Computed values

When Y3InN4 (I4/mmm, tetragonal) is calculated with r²SCAN, the electron mass in the lightest direction is 0.26 mₑ, the electron mass in the heaviest direction is 0.55 mₑ, the electrons' distance to the next band at their edge is 0.01 eV, the electrons' least distance to the next band, among the states near their edge is 0.00 eV, the distance from the electrons' edge to the other spin's is 0.00 eV and the hole mass in the lightest direction is 0.54 mₑ. We ran r²SCAN+rVV10 on ZnAlAsSe (R3m, rhombohedral) and found that its electron mass in the lightest direction is 0.14 mₑ, its electron mass in the heaviest direction is 0.16 mₑ, its electrons' distance to the next band at their edge is 1.00 eV, its electrons' least distance to the next band, among the states near their edge is 0.93 eV, its distance from the electrons' edge to the other spin's is 0.00 eV and its hole mass in the lightest direction is 0.39 mₑ. When Si8BC8P (P3m1, trigonal) is calculated with r²SCAN+rVV10, the electron mass in the lightest direction is 0.31 mₑ, the electron mass in the heaviest direction is 0.52 mₑ, the electrons' distance to the next band at their edge is 0.75 eV, the electrons' least distance to the next band, among the states near their edge is 0.39 eV, the distance from the electrons' edge to the other spin's is 0.00 eV and the hole mass in the lightest direction is 0.45 mₑ. We ran r²SCAN+rVV10 on CaGa2Si2As2 (R-3m, rhombohedral) and found that its electron mass in the lightest direction is 0.23 mₑ, its electron mass in the heaviest direction is 0.79 mₑ, its electrons' distance to the next band at their edge is 0.31 eV, its electrons' least distance to the next band, among the states near their edge is 0.19 eV, its distance from the electrons' edge to the other spin's is 0.00 eV and its hole mass in the lightest direction is 0.07 mₑ.